crystal & case & method & remark & initial-state contribution to the In 1s binding energy shift from the average over In atoms in the defect-free film [eV] & initial-state chemical shift of the In 1s XPS binding energy from the same atom's defect-free value [eV] \\
\hline
low-density a-InGaZnO$_4$ (ρ = 5.53 g/cm³) & In atom (neighbours O at 2.05, 2.07, 2.18, 2.19 and 2.23 Å; nearest metal In at 3.14 Å; 2.35 Å from the defect) at an O vacancy (charge +2; the missing O was bonded to 3 In; nearest metals In at 2.3 Å, In at 2.4 Å, In at 3.0 Å, Ga at 3.5 Å and In at 3.6 Å) & DFT (r2SCAN) & not checked against measurements; a learned potential made the glass; includes a lasting rearrangement of the glass; without the cell's charged background, about 0.2 eV higher per unit of positive charge; with the core hole its sign may differ & 0.17 & 0.81 \\